Computed values

HfZrSnSe6 (P3m1), +2% biaxial strain in the (0001) plane; LDA (remark: doubtful: the gap is so narrow that the bands may be crossed or inverted); theoretical E$_{g}$^dir 0.841 eV
MgCdW$_{2}$O$_{8}$ (P2); PBEsol; theoretical E$_{g}$^dir 3.168 eV